Calculated properties

According to DFT (r2SCAN), Ti4AgC2Sb (P-6m2) has an ab-plane electron-phonon resistivity at 300 K of 29.75 uOhm cm, a phonon contribution to the c-axis resistivity at 300 K of 41.53 uOhm cm and a mean free path l_e of conduction electrons at 300 K of 5.615 nm.
According to DFT (r2SCAN), HfWGeSi3 (P4mm) has an ab-plane electron-phonon resistivity at 300 K of 15.55 uOhm cm, a phonon contribution to the c-axis resistivity at 300 K of 31.89 uOhm cm, an electron-phonon interaction constant lambda of 0.423 and a mean free path l_e of conduction electrons at 300 K of 11.00 nm.
According to DFT (r2SCAN), fluorite-type cobalt disilicide (Fm-3m) (uniaxially strained by -2% along [111]) has an ab-plane electron-phonon resistivity at 300 K of 8.933 uOhm cm, a phonon contribution to the c-axis resistivity at 300 K of 8.853 uOhm cm, an electron-phonon interaction constant lambda of 0.391 and a mean free path l_e of conduction electrons at 300 K of 11.11 nm. When unstrained CoSi2 (Fm-3m) is measured, the resistivity is 15 μΩ cm (single crystal, 298 K, high residual resistivity from defects).
According to DFT (r2SCAN), InRh2Si (P4/mmm) (same cell size and shape as MgRh2Si) has an ab-plane electron-phonon resistivity at 300 K of 16.18 uOhm cm, a phonon contribution to the c-axis resistivity at 300 K of 16.44 uOhm cm, an electron-phonon interaction constant lambda of 0.420 and a mean free path l_e of conduction electrons at 300 K of 10.02 nm.
According to DFT-PBEsol, NiCu3 (P4/mmm) has an ab-plane electron-phonon resistivity at 300 K of 3.087 uOhm cm, a phonon contribution to the c-axis resistivity at 300 K of 2.957 uOhm cm, an electron-phonon interaction constant lambda of 0.128 and a mean free path l_e of conduction electrons at 300 K of 25.77 nm. Experimentally, Cu0.75Ni0.25 (alloy, Fm-3m) has a resistivity of 30.6 μΩ cm (polycrystal, 293 K, annealed, nominal composition).
According to DFT (r2SCAN), ZrAgSn (P63mc) has an ab-plane electron-phonon resistivity at 300 K of 139.9 uOhm cm, a phonon contribution to the c-axis resistivity at 300 K of 24.60 uOhm cm, an electron-phonon interaction constant lambda of 0.390 and a mean free path l_e of conduction electrons at 300 K of 5.664 nm.
At the DFT-PBEsol level, PtRh (R-3m) shows an ab-plane electron-phonon resistivity at 300 K of 7.231 uOhm cm, a phonon contribution to the c-axis resistivity at 300 K of 6.180 uOhm cm, an electron-phonon interaction constant lambda of 0.442 and a mean free path l_e of conduction electrons at 300 K of 5.922 nm.
At the DFT (r2SCAN) level, HfNi6Ga (P4/mmm) shows an ab-plane electron-phonon resistivity at 300 K of 18.90 uOhm cm, a phonon contribution to the c-axis resistivity at 300 K of 17.31 uOhm cm, an electron-phonon interaction constant lambda of 0.117 and a mean free path l_e of conduction electrons at 300 K of 13.04 nm.